Simulation summary

Crystal & Functional & Remark & Result \\
\hline
decomposition of adsorbed CCHCHCC to adsorbed CHCC and adsorbed CHC on the Ru(10-15) surface & r2SCAN+rVV10//rev-vdW-DF2 & the same calculation in rev-vdW-DF2 missed its lab check & forward barrier Ea,fwd, referenced to the adsorbed reactant 1.07 eV \\
Si-terminated NbSi2(10-12) slab with Ru substituted at one Si site 0.4 Å below the surface & BEEF-vdW on rescaled rev-vdW-DF2 geometries & the same calculation in rev-vdW-DF2 missed its lab check on pure metals & formation energy of substitutional Ru on the Si site (referenced to the elemental solids) 1.33 eV; segregation energy E_seg with respect to the same type of site at a depth of 4.1 Å (negative if this site is favoured) -0.51 eV \\